Computed values

Q: What does r2SCAN meta-GGA give for a neutral O vacancy in BiRu2O6 in P-31m (O-rich)?
A: The E_f is 3.0 eV.

Task: estimate the r2SCAN meta-GGA result for a neutral O vacancy in monoclinic Ca2WTeO8 in #3 (O-rich chemical potentials).
Answer: E_f 2.2 eV

Task: estimate the r2SCAN+U result for a neutral Mo vacancy in orthorhombic TaMoO4 in #65 (Mo-rich chemical potentials).
Answer: E_f 3.6 eV

Task: estimate the PBE0 result for a neutral O vacancy in monoclinic Ca2HfTiO6 in #14 (O-rich chemical potentials).
Answer: E_f 6.5 eV

Task: estimate the r2SCAN+rVV10 result for a neutral O vacancy in layered Li2MnO3 in C2/m (O-rich).
Answer: E_f 3.8 eV

Q: What does r2SCAN meta-GGA give for a neutral S vacancy in cubic Ba4Mo3S7 in #225 (S-rich chemical potentials)?
A: The E_f is 4.1 eV.

Task: estimate the r2SCAN meta-GGA result for a neutral O vacancy in La2MnTaO6 in P21/c (O-rich).
Answer: E_f 5.5 eV

Q: What does r2SCAN+rVV10 give for a neutral Pb vacancy in triclinic Pb6La2HfSn2Te13 in #2 (Pb-rich chemical potentials)?
A: The E_f is 1.6 eV.